First-principles data

With r2SCAN, we obtain for C₇Si₅ (Cm, #8) a ρ_calc of 3.185 g/cc, a mean NN distance of 1.730 Å, a length of lattice vector a of 13.14 Å, a b of 2.893 Å, a c lattice constant of 6.305 Å and a cell angle beta (conventional cell) of 102.4 deg. With PBEsol, we obtain for ordered In₀.₅Ga₀.₅P (Pmn2₁, #31) (uniaxial [100] strain of +1%) a directionally averaged hole effective mass (harmonic mean) of 0.165 m₀, an energy difference ΔE with respect to the unstrained lattice of 0.707 meV atom⁻¹ and a σ_uniaxial (tensile > 0) of 1.044 GPa. With PBE, we obtain for NaMg14Nb (P-6m2) a theoretical band gap of 0.00 eV. With PBE, we obtain for AlSi2TaO8 (I-4m2) a directionally averaged hole effective mass (harmonic mean) of 1.997 m₀. Calculations on beta-ThNi₂P₂ (+0.75% (100) biaxial strain) with LDA yield an electronic density of states near the Fermi level (within about 0.2 eV) of 0.458 states/eV per atom. With MS2, we obtain for C15 ZrZn₂ an electronic density of states near the Fermi level (within about 0.2 eV) of 1.260 states/eV per atom. With MACE-MPA-0 (machine-learned potential), we obtain for PdNi₇Ge₄Si₄ (Pm, #6) a volume per atom of 13.2 Å³/atom. Calculations on the silver scandium selenide AgScSe₂ (R3̄m, #166) with PBE yield a formation energy from the elements of -1.04 eV per atom. With MACE-MPA-0 (machine-learned potential), we obtain for PbCuTe2 (P4/mmm) a minimum optical phonon frequency ω_min at the Γ point (imaginary modes negative) of -86.18 cm^-1. With LDA, we obtain for the tin molybdenum selenide SnMoSe₄ (P2₁/m, #11) (strained +3% in shear between [010] and [100]) an electronic density of states near the Fermi level (within about 0.4 eV) of 0.352 states/eV per atom, an energy difference ΔE with respect to the unstrained lattice of 2.748 meV atom⁻¹ and a shear stress of 1.282 GPa. Calculations on the manganese cobalt boride MnCoB₂ (Pmn2₁, #31) with LDA yield an electronic density of states near the Fermi level (within about 0.2 eV) of 0.585 states/eV per atom, a spin polarisation of the electronic states near the Fermi level of -39.76 % and a highest spin moment of any atom of 1.574 Bohr magnetons. Calculations on MoReS₂Se₂ (Cm, #8) (-0.8% (100) biaxial strain) with PBE+D3(BJ) yield a length of lattice vector a of 12.57 Å, a b of 3.146 Å, a c lattice constant of 5.510 Å, a ρ_calc of 7.772 g/cc, a mean NN distance of 2.426 Å and a minimum distance from Mo to its nearest neighbors of 2.392 Å. Calculations on ordered Sn₀.₁₂₅Ge₀.₈₇₅ (P3m1, #156) with PBE yield a formation energy from the elements of 0.04 eV per atom. Calculations on MoReTe4 (Cm) with r2SCAN+rVV10 (remark: doubtful: it includes the strain energy of another functional's geometry) yield a formation energy from the elements of -0.06 eV per atom. Calculations on the indium telluride InTe (Fm3̄m, #225) with PBE yield an electronic density of states near the Fermi level (within about 0.2 eV) of 0.496 states/eV per atom and a mean carrier speed at the Fermi energy of 9.353 10⁵ m/s. Calculations on intermetallic HfCu (Pm3̄m, #221) with PBE yield a bulk modulus B_0 of 129 GPa. Calculations on Y2Sc2InN5 (C2/m) with LDA yield a volume per atom of 12.4 Å³/atom. With PBEsol, we obtain for the magnesium zirconium titanium oxide Mg₂ZrTiO₆ (I4/m, #87) a volume per atom of 11.3 Å³/atom. Calculations on MgAg2 (Fd-3m) (on the lattice of MgCu2) with vdW-DF yield a minimum optical phonon frequency ω_min at the Γ point (imaginary modes negative) of -98.08 cm^-1. Calculations on a sheet of zirconium selenide ZrSe₂ with PBEsol yield a valence band maximum below the vacuum level of 5.53 eV. Calculations on a sheet of GeBi₂STe₃ with LDA (remark: doubtful) yield a CBM depth below vacuum of 5.19 eV. With PBE, we obtain for zinc-blende CuCl a bulk modulus B_0 of 49 GPa. Experimentally, it has a bulk modulus of 39.3 GPa (sphalerite). With HSE06@PBE, we obtain for NaNbO3 (R3m) (+4.5% shear strain between [1-100] and [11-20]) a theoretical band gap of 3.86 eV. When unstrained NaNbO3 (Pbcm) is measured, the band gap is 3.48 eV. With PBE+U, we obtain for the europium cobalt germanide EuCoGe (Pnma, #62) a formation energy from the elements of -0.29 eV per atom.